Simulation summary

According to BEEF-vdW on rev-vdW-DF2 geometries, an ordered monolayer of the amine C8H19N (R-NH2 → RNH2*, R = octyl) on bare tetragonal SrTiO3(001), SrO-ended (remark: not checked against measurements; a small difference, which magnifies errors) has a ΔE per added molecule (3.30 → 4.95 molecules/nm², ΔE < 0 favorable) of -1.1 eV.